* vacancy of S in free-standing monolayer PdS2 (pentagonal): dielectric-dependent range-separated hybrid r2SCAN (remark: such values missed their lab check) (+/0) charge transition level above the VBM 0.15 eV, donor ionization energy (+/0) 2.61 eV, ε(+1/0) vs. vacuum -6.38 eV, acceptor ionization energy (0/-) 2.32 eV, (0/-) charge transition level below the CBM 0.43 eV, ε(0/-1) vs. vacuum -4.21 eV
* β-Si3N4 (space group P63/m, no. 176), Pd(Si) defect, lowest formation energy configuration for each q: r2SCAN meta-GGA (remark: the spin is unsure; not checked against measurements) acceptor ionization energy (0/-) 1.07 eV, d(E_T − E_V)/dp, 0/-1 level 23 meV/GPa, pressure coefficient of E_C − ε(0/-1) -9 meV/GPa
* monoclinic HfO2, B(O) defect, 4e site, 3 Hf + 1 O neighbors, mean distance 2.19 Å: r2SCAN with HSE06 band edges (remark: an unsure finite-size correction; the host's gap may be too narrow) (5+/3+) charge transition level above the VBM 2.94 eV, (5+/3+) charge transition level below the CBM 2.75 eV
* C-type Y2O3, Ag(i) defect: G0W0@r2SCAN + r2SCAN relaxation energies (remark: a lower state may be missing; the guest may have taken a host atom's site; less sure for a partly filled d or f shell; the carriers may be the host's own; the host's gap may be too narrow; not converged with the cell's size; not checked against measurements) (+/-) charge transition level above the VBM 4.62 eV
* diamond-cubic Ge, N(Ge) defect, net magnetization 1 μB (q = 0), 0 μB (q = -1), metastable geometry for q = 0: DD-r2SCAN acceptor ionization energy (0/-) 0.33 eV, (0/-) charge transition level below the CBM 0.37 eV
* 2H-MoS2 (space group P63/mmc, no. 194), Mn(Mo) defect: DD-RSH-CAM (remark: less sure for a partly filled d or f shell; a charge may not be stable; this method missed its lab check) (+/0) charge transition level above the VBM 0.18 eV, donor ionization energy (+/0) 1.29 eV, acceptor ionization energy (0/-) 0.25 eV, (0/-) charge transition level below the CBM 1.21 eV
* diamond cubic Si (space group Fd-3m), As on Si's site next to interstitial Si, in its lowest form at each charge: HSE06 hybrid DFT (remark: the pair may not be bound) (3+/+) charge transition level above the VBM 0.13 eV, d(E_T − E_V)/dp, +3/+1 level 4 meV/GPa, pressure coefficient of E_C − ε(+3/+1) -21 meV/GPa
* 4H-SiC, Ti(C) defect, substitutional site 2b, coordination number 4 with Si ligands, mean bond length at the site 1.88 Å: G0W0@r2SCAN + r2SCAN relaxation energies (remark: less sure for a partly filled d or f shell; a charge may not be stable; an unsure finite-size correction; the host's gap may be too narrow; not converged with the cell's size; not checked against measurements) (3+/2+) charge transition level above the VBM 0.28 eV